Simulation summary

At the r²SCAN level, Ti replacing Si at the Σ5 (310) symmetric tilt boundary about [001] in fluorite-structured CoSi2 (0.89 nm² per solute atom) (remark: not checked against measurements; the solute relaxes over 1 Å off that site) shows a solute segregation energy to the energetically preferred site from a substitutional site in bulk CoSi2 (negative if bound) of -1.39 eV.